| formula | system | method | Wiberg bond order (WBO) of the tin–nitrogen bond to the leaving group | intrinsic atomic orbital (IAO) charge on the Sn center [e] | net atomic charge of the leaving N from IAO population analysis [e] |
|---|---|---|---|---|---|
| first transition state in the aqueous cleavage of the Sn-N bond of SnF3-NHSn(OH)3 (a cluster model of the oxidised surface of a nitride of Sn) by HF with H3O⁺ | 3 further explicit waters, etchant at 1 mol/L, its parts already together, a path on which the metal first binds the new group; at this point: Sn-F forms and 2 H transfers | ωB97M-V/SMD//B3LYP-D4 | 0.52 | 2.11 | -0.94 |